Al_In defect near the interface between amorphous Al2O3 and the amorphous In3GaZn2O8 beneath it, 6.6 Å deep in a-In3GaZn2O8, measured from interface 1 by r2SCAN (remark: one site in one model; shallow levels aren't counted) => thermodynamically stable charge state for all Fermi levels in the gap of amorphous In3GaZn2O8 0.00 e
H interstitial near the amorphous HfO2/amorphous In3GaZn2O8 interface, depth of 6.3 Å in amorphous In3GaZn2O8 from interface 1, 1 O neighbor(s) in charge state +1, 2 In neighbor(s) in charge state -1 by r2SCAN (remark: one site in one model; shallow levels aren't counted) => thermodynamically stable charge state for all Fermi levels in the gap of amorphous In3GaZn2O8 1 e